First-principles data

| crystal | space group | system | theory | result |
|---|---|---|---|---|
| Cs<sub>3</sub>GeTeS<sub>3</sub> | C2/m | (11-2) surface plane | r²SCAN | surface energy σ 0.15 J/m2 |
| ZnTi<sub>2</sub>GeS<sub>6</sub> | Pm | - | r2SCAN+rVV10 | D<sub>calc</sub> 3.43 g/cm3; decomposition energy (negative if stable) 50 meV/atom; cohesive energy (E<sub>coh</sub>) 4.52 eV/atom; total DOS at the Fermi energy 0.09 per eV per atom |
| Nb<sub>6</sub>Mn<sub>6</sub>Ge<sub>4</sub>BAs | P-62m | - | r²SCAN | maximum local magnetic moment 3.09 Bohr magnetons; saturation magnetization 0.00 T; Fermi-level spin polarization magnitude 0.00 %; energy change from FM to the most stable non-FM ordering -32 meV per magnetic atom |
| AcBiOS<sub>2</sub> | P4/nmm | (001) surface plane | r2SCAN+rVV10 | surface energy σ 0.29 J/m2 |
| VReOsGe | F-43m | - | r²SCAN | formation energy -0.12 eV/atom |
| Fe2GaGe | I4/mmm | - | r²SCAN | spin-spiral energy gain over the lowest collinear state 0.0 meV per magnetic atom; spin-spiral twist rate q 0 ° per nm; deviation from collinearity of the nearest mutually rotated spins in the spin spiral 0.00 degrees; portion of the energy cost of twisting the magnetic order offset by frustrated couplings 60 % |
| CoNi<sub>6</sub>Ga | P4/mmm | double counting: fixed, bands: pbesol, kelvin: 600 | PBEsol+DMFT at 600 K with a fixed double counting, paramagnetic | calculated paramagnetic-phase band gap from dynamical mean-field theory 0.0 eV; ratio of the DMFT effective mass to the band mass 2.36; linear specific-heat coefficient γ (DMFT, per f.u.) 114.5 mJ/(mol K²); largest long-lived local moment along one axis in paramagnetic DMFT 1.31 Bohr magnetons; max. local √⟨m_z²⟩ (DMFT) 1.77 Bohr magnetons |
| NiVF4 | Pmna | - | r2SCAN+U | D<sub>calc</sub> 3.46 g/cm3; decomposition energy (negative if stable) 372 meV/atom |